First-principles data

P-3m1 MgBe2N2(0001) on I4/mmm Ba2ZrS4(001) | r2SCAN+rVV10 with HSE06 band edges | ΔE_v (film relative to the substrate): 0.103 eV | ΔE_c (film relative to the substrate): 4.17 eV
RhTe₂/ML WS₂ | r2SCAN+rVV10 with HSE06 band edges (remark: this method failed a lab check: a barrier's change between two contacts, against spectra) | electron injection barrier: 1.07 eV | hole injection barrier: 0.997 eV
palladium gold arsenide Pd₆Au₅As (Immm) | DFT-r2SCAN | net spin moment: 0.00 μB per atom
PbWO₄(101)/Au(001) interface | r2SCAN+rVV10 with HSE06 band edges | electron injection barrier: 2.58 eV
LaOBr(001) deposited on monoclinic Ga₂O₃(100) | r2SCAN+rVV10 | work of separation per unit area: 0.307 J/m² | shortest film–substrate distance: 3.00 Å | interface dipole barrier: -0.353 eV
Cr₃Si deposited on ZnTe(110) | DFT-r2SCAN | interface energy E_int: 2.27 J/m²
Mo deposited on SiGe(110) | DFT-r2SCAN | interface energy E_int: 0.920 J/m²
KTaO3/LaGa0.75Sc0.25O3 on AgNbO3(001) | a dielectric-dependent hybrid+SOC (remark: this method failed a lab check: barrier for electrons) | ΔE_c (second layer relative to the first layer): 2.77 eV